With DFT-r2SCAN, we obtain for Sr2Ca2Cu3GaO9 (Ima2) a C$_{11}$ of 180 GPa, a C$_{12}$ of 73.1 GPa, a C$_{13}$ of 69.1 GPa, a C$_{22}$ of 251 GPa, a C$_{23}$ of 84.9 GPa and a C$_{33}$ of 271 GPa.

With DFT-r2SCAN, we obtain for Ir1 Rh2 (P-3m1, #164) a mean net atomic charge of Rh from Bader analysis of 0.04 e and a mean net atomic charge of Ir from Bader analysis of -0.07 e.

With DFT-r2SCAN, we obtain for Ba1 O8 S2 Zn1 (P-3, #147) a calculated VBM–CBM gap of 6.07 eV.

With r²SCAN+rVV10, we obtain for B1 Fe1 La1 (P4/nmm, #129) an optical reflectivity R at 450 nm of 48 %, an optical reflectivity R at 550 nm of 47 %, an optical reflectivity R at 633 nm of 54 % and an optical reflectivity R at 650 nm of 55 %.

Calculations on Cl5 Fr2 Ni1 (P4/mmm, #123) with r²SCAN+U+rVV10 yield an EFG V$_{zz}$ (Fr) of 24.4 ×10²¹ V/m², an asymmetry parameter η of the Fr EFG tensor of 0.14, an EFG V$_{zz}$ (Ni) of 0.25 ×10²¹ V/m², an asymmetry parameter η of the Ni EFG tensor of 0.00, a size of the Ni NMR quadrupolar coupling C$_Q$ of 0.998 MHz and a highest Ni NQR frequency of 0.499 MHz.

Calculations on Cr1 I1 O6 Rb1 (C2, #5) with DFT-r2SCAN yield an EFG V$_{zz}$ (Rb) of -6.40 ×10²¹ V/m², an asymmetry parameter η of the Rb EFG tensor of 0.13, a size of the Rb NMR quadrupolar coupling C$_Q$ of 20.7 MHz, a highest Rb NQR frequency of 10.4 MHz, an EFG V$_{zz}$ (Cr) of -7.12 ×10²¹ V/m² and an asymmetry parameter η of the Cr EFG tensor of 0.01.

With DFT-r2SCAN, we obtain for Ac1 Ce1 O2 Sb1 (I4mm, #107) an O 2p electron count per atom (filled states) of 4.6 and an E$_F$-referenced center of mass of the occupied O 2p partial DOS of -4.38 eV.

Calculations on YCuW2O8 (P2/c) with DFT-r2SCAN yield an incompressibility of 102 GPa.